Within HSE06, P on W's site in amorphous WO3 (remark: this method missed its lab check; a learned potential made the glass) is found to have a SD of vertical charge transition level from E_VBM across defect sites (q: 0 → -1) of 0.39 eV.
Within HSE06, Al0.53Si0.42Ti0.05O1.73 glass (remark: a learned potential made the glass) is found to have a computed Eg (with band tails) of 4.896 eV.